Task: estimate the PBEsol result for ZnCdAs8 (P-1) (remark: doubtful: the cell and its end members may not have kept one structure).
Answer: energy of mixing ΔE_mix (reference states: CdAs4 and ZnAs4, both in space group P21/c) 2.484 meV per atom